- AlSrSi (P-6m2), Ga replacing Si, 1/8 substitution: GGA-PBEsol substitution energy 0.05 eV
- ordered InP0.5As0.5 (R3m), Pb replacing In (next to 3 As and 1 P), in-plane biaxial strain of +3%, (0001) orientation (pseudocubic {111}), 1-in-14 substitution: r²SCAN (remark: doubtful: it includes the strain energy of another functional's geometry) substitution energy 1.08 eV
- WSeTe (P-6m2), Sc replacing W (next to 6 Se), 1/8 substitution: SevenNet-0 (machine-learned potential) (remark: doubtful: it includes the strain energy of another functional's geometry) substitution energy -1.79 eV
- ordered Si0.5Ge0.5 (P-6m2), Mn replacing Si, 1/18 substitution: RPBE (remark: doubtful: it includes the strain energy of another functional's geometry) substitution energy 1.52 eV
- Cr2FeS4 (I41/amd), Ti replacing Cr, 1/8 substitution: PET-OMat-S (machine-learned potential) substitution energy -1.59 eV
- Mo4S3Se2Te3 (Cm), I replacing Te (site 3 of 3), 1/6 substitution: r2SCAN+rVV10 (remark: doubtful: it includes the strain energy of another functional's geometry) substitution energy 0.73 eV
- cubic Laves phase Cu2Mg, Pt replacing Cu, 1/16 substitution: RPBE (remark: doubtful: it includes the strain energy of another functional's geometry) substitution energy -1.14 eV
- Sn2HfS5Se (P3m1), Te replacing Se, 1/4 substitution: r²SCAN (remark: doubtful: it includes the strain energy of another functional's geometry) substitution energy 0.81 eV
- Sn2Si3GeN8 (Pm), Hf substituting for Sn (site 1 of 2), 1 in 4: r²SCAN (remark: doubtful) substitution energy -4.25 eV
- ZnPt2La (P63/mmc), Al replacing Zn (site 1 of 3), 1/6 substitution: PET-MAD-S 1.6 (machine-learned potential) substitution energy -0.65 eV
- ordered Sn0.4Si0.6C (P3m1), N replacing C (site 5 of 5), 1/15 substitution: PET-OMat-S (machine-learned potential) substitution energy -0.57 eV
- MnSe (R-3m), Cl substituting for Se, 1 in 14: MACE-MPA-0 (machine-learned potential) substitution energy -0.02 eV
- GeSi11 (P3m1), Sb substituting for Ge, 1 in 4: GGA-PBE (remark: doubtful: it includes the strain energy of another functional's geometry) substitution energy 1.25 eV
- NbTaCN (R3m), Zr replacing Nb, 1/7 substitution: r²SCAN (remark: doubtful: it includes the strain energy of another functional's geometry) substitution energy -1.58 eV
- GaPt (P213), Cd replacing Ga, 1/16 substitution: GGA-PBE substitution energy 1.00 eV
- In2Ga5P7 (Imm2), Pb substituting for In, 1 in 4: r²SCAN (remark: doubtful: it includes the strain energy of another functional's geometry) substitution energy 1.82 eV
- diamond cubic Si (Fd-3m), Ga substituting for Si, 1 in 32: optB86b-vdW (remark: doubtful: it includes the strain energy of another functional's geometry) substitution energy 0.59 eV
- SiCO4 (P21), Ga replacing C, 1/4 substitution: PET-OMat-S+D3(BJ) (machine-learned potential) substitution energy -1.34 eV
- Bi2LuO4Cl (P4/mmm), S replacing Cl, 1/4 substitution: SevenNet-0 (machine-learned potential) substitution energy 2.28 eV
- FeTiSr2O6 (P4/mmm), Pt replacing Ti, 1/4 substitution: DFT-LDA (remark: doubtful: it includes the strain energy of another functional's geometry) substitution energy 8.71 eV
- ordered In0.5Al0.5N (R3m), C replacing N (next to 1 Al and 3 In), 1/14 substitution: SevenNet-l3i5 (machine-learned potential) substitution energy 3.13 eV
- Hg3S2Te (P3m1), Zn replacing Hg (next to 3 S and 1 Te), 1/12 substitution: PET-OMat-S+D3(BJ) (machine-learned potential) substitution energy -0.84 eV
- ZnSr2N2 (I4/mmm), Sc replacing Sr, 1/10 substitution: GGA-PBE (remark: doubtful: it includes the strain energy of another functional's geometry) substitution energy -0.56 eV
- NiCu2Li (P4/mmm), Mg substituting for Li, 1 in 8: PET-OMat-S (machine-learned potential) substitution energy -0.22 eV